First-principles data

Compound	Space group	Case	Method	Result	measured
SnO2	P42/nmc, no. 137	-	DFT (PBE)	calculated smallest direct gap 1.169 eV	SnO2 (P42/mnm): band gap = 3.5 eV (n-type electrode)
VS2	-	ultrathin sheet, under an in-plane biaxial strain of +2%	PBEsol+U	ionization potential (IP) 6.38 eV	-